First-principles data

CrIrAu in P4/nmm, #129 was studied in DFT-r2SCAN, where its volume equals 15.1 Å³ per atom.
Within r2SCAN+D4, Cu2HfI6 in P21/c is found to have an energy above competing phases of 14 meV/atom.
CrGe₂ in I4/mcm, #140 was studied in DFT-r2SCAN, where its energy of formation equals 0.11 eV per atom.
SrAlSbO in P63mc was studied in r2SCAN+rVV10, where its hole mass in the heaviest direction equals 5.21 mₑ, its holes' distance to the next band at their edge equals 0.00 eV, its holes' least distance to the next band, among the states near their edge equals 0.00 eV and its distance from the holes' edge to the other spin's equals 0.00 eV.
Within a learned potential, on a structure that the potential relaxed and DFT didn't, Sc₂MoAl₃ in P6₃/mmc, #194 is found to have a volume by a learned potential, on a structure that it relaxed and DFT didn't of 18.05 Å³ per atom, a formation energy by a learned potential, on a structure that it relaxed and DFT didn't of -0.391 eV per atom and an energy above rivals by a learned potential, on a structure that it relaxed and DFT didn't of 51 meV per atom.
Within r2SCAN+rVV10, cubic Ca₂Sn in Fm-3m, #225 is found to have a net moment of 0.00 μB per atom.
Zr₂B₂Cl in P6₃/mmc, #194 was studied in DFT-r2SCAN, where its net moment equals 0.00 μB per atom.
Within HSE06+D3, Ru₅Os₃PdPt in R3m, #160 is found to have a calculated band gap of 0.00 eV.